First-principles data

## wurtzite AlN (P63mc), Pd on Al's site, in its lowest form at each charge
r2SCAN results
remark: not checked against measurements
relaxation volume (charge 0): 7.2 Å³
slope of the formation energy with tensile biaxial strain in the (001) plane (charge 0): -127 meV/%
slope of the formation energy with tensile strain under uniaxial stress along [100] (charge 0): -45 meV/%